Q: What does vdW-DF2 give for the (0001) face of rhombohedral Sc₂O₃ (scandia) [R-3c] (9.4 Å thick)?
A: The electron affinity is 4.2 eV.